Calculated properties

Q: What does DFT (LDA) give for CuSi [F-43m]?
A: The average DOS within approximately ±0.2 eV of the Fermi level is 0.591 states/eV per atom, the average Fermi velocity is 9.139 10⁵ m/s and the E − E(Immm) is 622.8 meV/atom.

Q: What does BLYP give for MgVRh2 [#225]?
A: The average DOS within approximately ±0.2 eV of the Fermi level is 1.214 states/eV per atom, the average Fermi velocity is 1.731 10⁵ m/s, the spin polarisation of the electronic states near the Fermi level is 69.42 % and the largest on-site spin moment is 0.817 Bohr magnetons.

Task: estimate the LAK result for LiLaPd [#189].
Answer: average DOS within approximately ±0.2 eV of the Fermi level 0.529 states/eV per atom

Q: What does rev-vdW-DF2 give for PtAlIn [#129] (ε_[100] = +0.75%, uniaxial)?
A: The average DOS within approximately ±0.2 eV of the Fermi level is 0.392 states/eV per atom, the ΔE vs. the undeformed cell is 0.394 meV/atom and the σ_uniaxial (tensile > 0) is 0.714 GPa.

Q: What does DFT (LDA) give for PtMo2Se2Te4 [#187]?
A: The average DOS within approximately ±0.2 eV of the Fermi level is 0.371 states/eV per atom.

Task: estimate the DFT-PBEsol result for CaMg2Ru [Cmcm].
Answer: average DOS within approximately ±0.2 eV of the Fermi level 0.491 states/eV per atom

Task: estimate the DFT (LDA) result for K2MoF6 [#164].
Answer: average DOS within approximately ±0.2 eV of the Fermi level 0.786 states/eV per atom, spin polarisation of the electronic states near the Fermi level 100 % and largest on-site spin moment 1.587 Bohr magnetons

Task: estimate the DFT-HSE06 result for Nb2WCo4Pt [#47].
Answer: average DOS within approximately ±0.2 eV of the Fermi level 0.303 states/eV per atom

Q: What does MS-B86bl give for Ni4CuAl3 [#123]?
A: The average DOS within approximately ±0.2 eV of the Fermi level is 0.515 states/eV per atom.

Q: What does WC give for HfNi7 [#187]?
A: The average DOS within approximately ±0.2 eV of the Fermi level is 1.597 states/eV per atom, the spin polarisation of the electronic states near the Fermi level is -38.41 % and the largest on-site spin moment is 0.297 Bohr magnetons.

Task: estimate the mTASK result for PbSi3C2Ge2 [P-4m2] (on the lattice of SnSi3C2Ge2).
Answer: average DOS within approximately ±0.2 eV of the Fermi level 0.148 states/eV per atom

Task: estimate the OFR2 result for CrV2NbN4 [#12].
Answer: average DOS within approximately ±0.2 eV of the Fermi level 0.471 states/eV per atom, spin polarisation of the electronic states near the Fermi level 2.26 % and largest on-site spin moment 2.278 Bohr magnetons

Task: estimate the DFT-PBEsol result for Sr2RuAuZn6 [#12].
Answer: average DOS within approximately ±0.2 eV of the Fermi level 0.439 states/eV per atom

Task: estimate the LDA (VWN) result for Nb [Im-3m].
Answer: average DOS within approximately ±0.2 eV of the Fermi level 1.573 states/eV per atom and average Fermi velocity 5.469 10⁵ m/s

Task: estimate the HSE03 result for Y4SnAsS2 [#10].
Answer: average DOS within approximately ±0.2 eV of the Fermi level 0.291 states/eV per atom

Q: What does r2SCAN+rVV10 give for 1T-VSeS [P3m1]?
A: The average DOS within approximately ±0.2 eV of the Fermi level is 0.807 states/eV per atom, the average Fermi velocity is 2.787 10⁵ m/s, the G_Hill is 31.56 GPa, the Young's modulus (Voigt–Reuss–Hill average) is 77.01 GPa, the C11 is 165.2 GPa and the C12 is 30.47 GPa.